First-principles data

compound, space group, case, method, remark, net p spin on the atom (in its PAW sphere) [electrons]
sapphire (aluminum(III) oxide), -, "Ni(i) defect, charge +3, spin 1/2, about Ci symmetry, nucleus: O with 1 Ni at 1.85 Å and 4 Al at 1.91 to 2.17 Å, 1.85 Å from the atom with the most spin, mean of 2 alike", hybrid DFT (HSE06), -, -0.005
HfZrO4, Pc, "Sc on Hf's site, polar orthorhombic phase, Hf and Zr in alternate (001) planes, charge +1, spin 1, about C1 symmetry, nucleus: O with 2 Zr at 2.03 to 2.26 Å and 1 Hf at 2.12 Å, 2.57 Å from the atom with the most spin", hybrid DFT (HSE06), "a lower, rearranged state exists", 0.083